Simulation summary

| formula | system | method | remark | oxygen-17 quadrupolar coupling C_Q [MHz] |
|---|---|---|---|---|
| melt-quenched amorphous InGaZnO4 (quench rate 270 K/ps) | O atom (bonded to 2 Ga and 1 Zn; 3.09 Å from the defect) at interstitial H (charge -1; as H on metal; nearest metals Ga at 1.7 Å, Ga at 1.8 Å, Ga at 2.5 Å, In at 2.8 Å and Ga at 3.2 Å) | LAK on r²SCAN geometries | such values missed their lab check; a learned potential made the glass; usually not the lowest form at this charge; includes a lasting rearrangement of the glass | 5.28 |